Calculated properties

self-supporting (101)-cut sheet of tetragonal anatase (I41/amd) TiO2 made up of 6 layers of cations, bare 2×1 supercell of 39 Å² with 1 Ce substituting for Ti, dopants in cation layer 2 from the surface / one-shot HSE06 on r2SCAN+rVV10 orbitals and geometries (remark: the same calculation in r2SCAN+rVV10 missed its lab check) / E_seg(Ce) vs. slab center, negative means segregation is favored: -0.083 eV per Ce